a-InGaO (In:Ga = 1:2), In atom (bonded to 7 O; 3.56 Å from the defect) at an O vacancy (charge +2; the missing O was bonded to 2 Ga; nearest metals Ga at 2.2 Å, Ga at 2.7 Å, Ga at 2.9 Å, In at 3.4 Å and In at 3.5 Å); LAK on r²SCAN geometries (remark: such values missed their lab check, which had only other elements; a learned potential made the glass); ¹¹⁵In C_Q -52 MHz
amorphous In-Ga-Zn-O (In:Ga:Zn = 10:1:1), In atom (bonded to 6 O at 2.09 to 2.49 Å), quenched sample no. 6, free of defects; r²SCAN with semicore states (remark: such values missed their lab check, which had only other elements; a learned potential made the glass); ¹¹⁵In C_Q 285 MHz
a-InGaO (In:Ga = 2:1), In atom (bonded to 5 O and 1 H; to 6 O without the defect; 2.23 Å from the defect) at an O vacancy holding one H (charge +1; as H on metal; the missing O was bonded to 2 In and 1 Ga; nearest metals Ga at 2.0 Å, In at 2.1 Å, In at 2.2 Å, In at 3.4 Å and In at 3.6 Å); r2SCAN (remark: such values missed their lab check, which had only other elements; a learned potential made the glass; includes a lasting rearrangement of the glass; the sign means little, as η is near 1); ¹¹⁵In C_Q 112 MHz; quadrupolar asymmetry 1
amorphous In-Ga-Zn-O (In:Ga:Zn = 5:1:3), In atom (with a share of the trapped electrons; neighbours O at 2.13, 2.18 and 2.29 Å; nearest metal Zn at 2.63 Å; 2.85 Å from the defect) at interstitial H (charge -1; as a hydroxyl; nearest metals Ga at 2.3 Å, Zn at 2.4 Å, In at 2.7 Å, Zn at 2.8 Å and In at 2.9 Å); LAK on r²SCAN geometries (remark: such values missed their lab check, which had only other elements; a learned potential made the glass; it may ionize in a larger cell; metals trap two of the electrons, and in HSE06 such forms are almost never as stable as charge +1; includes a lasting rearrangement of the glass); ¹¹⁵In C_Q 186 MHz; quadrupolar asymmetry 0.76
amorphous In-Zn oxide (In:Zn = 2:1), In atom (bonded to 6 O at 2.09 to 2.35 Å), defect-free, quenched sample 5; r²SCAN with semicore states (remark: such values missed their lab check, which had only other elements; a learned potential made the glass); ¹¹⁵In C_Q 167 MHz
amorphous In-Ga-Zn-O (In:Ga:Zn = 2:1:3), In atom (bonded to 5 O; 2.97 Å from the defect) at interstitial H (charge +1; as a hydroxyl; nearest metals Ga at 2.2 Å, Zn at 2.4 Å, Zn at 2.6 Å, Ga at 2.9 Å and In at 2.9 Å); LAK on r²SCAN geometries (remark: such values missed their lab check, which had only other elements; a learned potential made the glass); ¹¹⁵In C_Q 171 MHz
amorphous In-Zn oxide (In:Zn = 5:1), In atom (bonded to 5 O and 1 H; to 6 O without the defect; 2.05 Å from the defect) at an O vacancy holding one H (charge +1; as H on metal; the missing O was bonded to 3 In; nearest metals In at 2.0 Å, In at 2.0 Å, In at 2.2 Å, Zn at 3.3 Å and In at 3.6 Å); r2SCAN (remark: such values missed their lab check, which had only other elements; a learned potential made the glass); ¹¹⁵In C_Q -140 MHz; quadrupolar asymmetry 0.23
amorphous In-Zn oxide (In:Zn = 1:1), In atom (bonded to 6 O at 2.09 to 2.27 Å), defect-free, quenched sample 7; LAK on r²SCAN geometries (remark: such values missed their lab check, which had only other elements; a learned potential made the glass); ¹¹⁵In C_Q 161 MHz